[r²SCAN] In2AlF9 (space group P321): bulk-to-shear modulus ratio = 1.55, longitudinal wave velocity = 5.44 km/s, transverse elastic wave velocity v_t = 3.21 km/s, average acoustic velocity = 3.55 km/s, Debye characteristic temperature = 426 K, minimum lattice thermal conductivity = 1.1 W/m·K
[r²SCAN] tetragonal Ca₂Cu₃GaAl₄ (space group P-4m2) (remark: metallic, and in good metals electrons carry most of the heat): bulk-to-shear modulus ratio = 2.53, longitudinal wave velocity = 5.31 km/s, transverse elastic wave velocity v_t = 2.70 km/s, average acoustic velocity = 3.03 km/s, Debye characteristic temperature = 343 K, minimum lattice thermal conductivity = 0.86 W/m·K
[r²SCAN] tetragonal CaAu₂F₈ (space group I422): bulk-to-shear modulus ratio = 2.16, longitudinal wave velocity = 3.31 km/s, transverse elastic wave velocity v_t = 1.77 km/s, average acoustic velocity = 1.97 km/s, Debye characteristic temperature = 238 K, minimum lattice thermal conductivity = 0.62 W/m·K
[r²SCAN] monoclinic Sc₂Ga₂Al₃ (space group C2/m) (remark: metallic, and in good metals electrons carry most of the heat): bulk-to-shear modulus ratio = 1.47, longitudinal wave velocity = 6.47 km/s, transverse elastic wave velocity v_t = 3.86 km/s, average acoustic velocity = 4.28 km/s, Debye characteristic temperature = 488 K, minimum lattice thermal conductivity = 1.2 W/m·K
[r²SCAN] tetragonal Sr₂MgIn₃Sn₄ (space group P-4m2) (remark: metallic, and in good metals electrons carry most of the heat): bulk-to-shear modulus ratio = 7.36, longitudinal wave velocity = 2.96 km/s, transverse elastic wave velocity v_t = 1.00 km/s, average acoustic velocity = 1.14 km/s, Debye characteristic temperature = 109 K, minimum lattice thermal conductivity = 0.28 W/m·K
[r2SCAN+U] NiMnO2F2 (space group P2/c): bulk-to-shear modulus ratio = 2.02, longitudinal wave velocity = 7.15 km/s, transverse elastic wave velocity v_t = 3.91 km/s, average acoustic velocity = 4.36 km/s, Debye characteristic temperature = 600 K, minimum lattice thermal conductivity = 1.8 W/m·K
[r²SCAN] orthorhombic CaZnIn₂ (space group Cmcm) (remark: metallic, and in good metals electrons carry most of the heat): bulk-to-shear modulus ratio = 2.26, longitudinal wave velocity = 3.62 km/s, transverse elastic wave velocity v_t = 1.91 km/s, average acoustic velocity = 2.14 km/s, Debye characteristic temperature = 222 K, minimum lattice thermal conductivity = 0.50 W/m·K
[r2SCAN+rVV10] trigonal Mg₂Ga₂Se₃S₂ (space group P-3m1): bulk-to-shear modulus ratio = 1.72, longitudinal wave velocity = 4.25 km/s, transverse elastic wave velocity v_t = 2.43 km/s, average acoustic velocity = 2.70 km/s, Debye characteristic temperature = 287 K, minimum lattice thermal conductivity = 0.65 W/m·K
[r²SCAN] Y4Co3Ga (space group Pmm2) (remark: metallic, and in good metals electrons carry most of the heat): bulk-to-shear modulus ratio = 2.91, longitudinal wave velocity = 3.96 km/s, transverse elastic wave velocity v_t = 1.92 km/s, average acoustic velocity = 2.16 km/s, Debye characteristic temperature = 231 K, minimum lattice thermal conductivity = 0.56 W/m·K
[r²SCAN] tetragonal silver sulfate (space group I-42m): bulk-to-shear modulus ratio = 4.41, longitudinal wave velocity = 3.58 km/s, transverse elastic wave velocity v_t = 1.49 km/s, average acoustic velocity = 1.69 km/s, Debye characteristic temperature = 204 K, minimum lattice thermal conductivity = 0.60 W/m·K
[r²SCAN] orthorhombic LaCrOS₂ (space group Pnma): bulk-to-shear modulus ratio = 1.86, longitudinal wave velocity = 5.74 km/s, transverse elastic wave velocity v_t = 3.21 km/s, average acoustic velocity = 3.58 km/s, Debye characteristic temperature = 409 K, minimum lattice thermal conductivity = 1.0 W/m·K
[r²SCAN] cubic BaIrIn₃ (space group Pm-3m) (remark: metallic, and in good metals electrons carry most of the heat): bulk-to-shear modulus ratio = 2.27, longitudinal wave velocity = 3.73 km/s, transverse elastic wave velocity v_t = 1.97 km/s, average acoustic velocity = 2.20 km/s, Debye characteristic temperature = 215 K, minimum lattice thermal conductivity = 0.46 W/m·K
[r²SCAN] Pd5AlGe (space group P4/mmm) (remark: metallic, and in good metals electrons carry most of the heat): bulk-to-shear modulus ratio = 2.71, longitudinal wave velocity = 5.10 km/s, transverse elastic wave velocity v_t = 2.54 km/s, average acoustic velocity = 2.85 km/s, Debye characteristic temperature = 342 K, minimum lattice thermal conductivity = 0.92 W/m·K
[r²SCAN] orthorhombic ordered Ba₀.₅Sr₀.₅Zn (space group Pmc2₁) (remark: metallic, and in good metals electrons carry most of the heat): bulk-to-shear modulus ratio = 2.89, longitudinal wave velocity = 2.77 km/s, transverse elastic wave velocity v_t = 1.35 km/s, average acoustic velocity = 1.52 km/s, Debye characteristic temperature = 140 K, minimum lattice thermal conductivity = 0.29 W/m·K
[r²SCAN] tetragonal LaNiAs (space group I4₁md) (remark: metallic, and in good metals electrons carry most of the heat): bulk-to-shear modulus ratio = 2.29, longitudinal wave velocity = 4.71 km/s, transverse elastic wave velocity v_t = 2.47 km/s, average acoustic velocity = 2.76 km/s, Debye characteristic temperature = 300 K, minimum lattice thermal conductivity = 0.72 W/m·K
[r²SCAN] ErNiAl (space group P-62m) (remark: metallic, and in good metals electrons carry most of the heat): bulk-to-shear modulus ratio = 2.80, longitudinal wave velocity = 4.39 km/s, transverse elastic wave velocity v_t = 2.16 km/s, average acoustic velocity = 2.43 km/s, Debye characteristic temperature = 278 K, minimum lattice thermal conductivity = 0.72 W/m·K